Relaxed structures from a DFT study of C on O's site next to Sn on Ga's site in Ga2O3 (C2/m)

They can include metastable forms and reference structures, such as a clean host or a free molecule. Learned potentials proposed many of the starting structures, and made any amorphous part.

A periodic cell (CGa67O101Sn, charge -1), relaxed in r2SCAN:
170
Lattice="-3.3555 -4.5596 -11.2827 -1.3864 -12.1589 5.6413 -10.8701 6.0794 -5.6413" pbc="T T T"
Ga -13.523 -1.519 -15.251
Ga -13.532 1.506 -15.25
O -13.044 -4.555 -13.494
O -13.06 -1.526 -13.479
O -13.092 1.488 -13.477
Ga -10.179 -3.036 -12.941
Ga -10.182 0.001 -12.94
O -9.193 -4.558 -12.657
O -9.191 -1.515 -12.643
Ga -13.4 -6.074 -12.331
Ga -13.404 -3.048 -12.33
Ga -13.426 -0.02 -12.312
O -11.518 -6.069 -11.647
O -5.409 -4.571 -11.603
O -11.516 -3.041 -11.639
O -11.514 -0.029 -11.633
O -13.572 -7.593 -10.925
O -7.454 -6.091 -10.923
O -13.574 -4.555 -10.944
O -7.442 -3.036 -10.916
O -13.581 -1.532 -10.918
Ga -11.695 -10.632 -10.223
Ga -11.682 -7.592 -10.224
Ga -5.573 -6.087 -10.226
Ga -11.675 -4.566 -10.227
Ga -5.573 -3.049 -10.222
Ga -11.68 -1.539 -10.232
Ga -11.668 1.47 -10.25
O -9.766 -7.607 -9.916
O -3.657 -6.091 -9.905
O -9.757 -4.555 -9.924
O -9.765 -1.529 -9.9
O -9.748 1.508 -9.898
Ga -8.778 -9.122 -9.621
Ga -8.789 -6.083 -9.616
Ga -8.771 -3.045 -9.608
Ga -8.766 -0.017 -9.616
O -12.068 -12.145 -9.06
O -12.042 -9.116 -9.072
O -5.911 -7.615 -9.083
O -11.981 -6.077 -9.096
O -5.935 -4.576 -9.071
O -12.026 -3.045 -9.079
O -5.883 -1.516 -9.073
O -12.02 -0.018 -9.071
O -11.987 2.991 -9.052
O -8.302 -12.166 -7.854
O -8.281 -9.135 -7.856
O -8.277 -6.085 -7.859
O -8.257 -3.031 -7.851
O -8.287 -0.001 -7.847
Ga -5.438 -10.654 -7.322
Ga -11.542 -9.119 -7.31
Ga -5.451 -7.622 -7.308
Ga -11.582 -6.066 -7.271
Ga -5.476 -4.589 -7.304
Ga -11.553 -3.045 -7.3
Ga -5.407 -1.513 -7.295
Ga -11.551 -0.008 -7.298
Ga -11.544 3.029 -7.267
O -10.51 -4.534 -7.076
O -4.439 -12.166 -7.032
O -10.558 -10.649 -7.02
O -4.444 -9.134 -7.036
O -10.529 -7.617 -7.044
O -4.468 -6.101 -7.015
O -4.493 -3.078 -7.017
O -10.546 -1.519 -7.03
O -10.551 1.511 -7.008
O -10.562 4.558 -6.996
Ga -8.661 -13.68 -6.687
Ga -8.65 -10.649 -6.699
Ga -8.655 -7.604 -6.706
Ga -8.654 -4.559 -6.705
Ga -2.593 -3.076 -6.69
Ga -8.641 -1.521 -6.694
Ga -8.64 1.508 -6.673
O -6.769 -13.688 -6.014
O -6.765 -10.656 -6.01
O -12.901 -9.242 -6.03
O -6.785 -7.608 -6.008
C -12.966 -5.998 -6.002
O -6.793 -4.571 -5.991
O -6.756 -1.505 -5.997
O -6.755 1.517 -5.988
O -8.82 -12.171 -5.282
O -8.811 -9.152 -5.288
O -8.826 -6.082 -5.3
O -2.713 -4.618 -5.268
O -8.822 -3.015 -5.288
O -8.819 0.01 -5.285
O -8.829 3.04 -5.268
O -2.83 -1.743 -5.23
Ga -6.934 -12.165 -4.602
Ga -6.948 -9.12 -4.599
Sn -13.079 -7.54 -4.638
Ga -6.959 -6.078 -4.599
Ga -6.973 -3.043 -4.589
Ga -6.936 0.01 -4.594
Ga -6.955 3.051 -4.577
O -5.055 -15.231 -4.289
O -5.029 -12.163 -4.296
O -5.054 -9.09 -4.326
O -5.058 -6.078 -4.268
O -11.141 -1.504 -4.273
O -11.154 1.524 -4.271
O -11.046 -7.623 -4.159
O -11.114 -4.54 -4.196
O -5.1 -3.078 -4.23
O -5.041 0.012 -4.247
Ga -4.065 -13.706 -4.017
Ga -4.072 -10.615 -4.041
Ga -4.055 -7.59 -3.98
Ga -10.115 -6.049 -3.958
Ga -4.055 -4.565 -3.98
Ga -10.149 -3.02 -3.966
Ga -4.124 -1.546 -3.952
Ga -10.155 0.01 -3.982
Ga -10.094 -9.163 -3.943
O -7.274 -10.644 -3.433
O -7.329 -7.595 -3.446
O -7.351 -4.567 -3.433
O -7.301 -1.509 -3.437
O -7.308 1.525 -3.426
O -3.656 -10.534 -2.283
O -3.658 -13.756 -2.247
O -9.656 -9.136 -2.167
O -3.606 -7.566 -2.212
O -9.668 -6.072 -2.173
O -3.581 -4.549 -2.209
O -9.667 -3.021 -2.193
O -3.605 -1.531 -2.194
O -3.607 1.524 -2.191
Ga -6.795 -10.635 -1.653
Ga -6.863 -7.574 -1.67
Ga -6.854 -4.547 -1.668
Ga -6.836 -1.513 -1.664
O -5.789 -12.153 -1.369
O -5.871 -9.077 -1.387
O -5.859 -6.061 -1.383
O -5.852 -3.037 -1.377
O -11.943 -4.546 -1.341
Ga -3.845 -12.112 -1.186
Ga -3.954 -9.084 -1.035
Ga -10.043 -7.595 -1.035
Ga -3.939 -6.064 -1.048
Ga -10.041 -4.545 -1.04
Ga -3.94 -3.041 -1.04
Ga -3.927 -0.002 -1.049
O -2.036 -9 -0.4
O -2.026 -6.048 -0.37
O -2.034 -3.039 -0.359
O -8.172 -7.583 -0.339
O -8.167 -4.549 -0.342
O -4.181 -10.443 0.376
O -4.104 -7.535 0.356
O -10.227 -6.076 0.376
O -4.093 -4.551 0.351
Ga -2.212 -10.636 0.975
Ga -2.189 -7.595 1.02
Ga -2.196 -4.565 1.035
O -6.464 -9.088 1.418
O -6.43 -6.072 1.386
Ga -5.445 -10.609 1.67
Ga -5.43 -7.592 1.656
O -2.514 -9.117 2.175
O -2.544 -6.082 2.19
O -2.673 -12.114 2.361
Ga -2.082 -9.127 3.949
Ga -2.074 -12.144 4.064
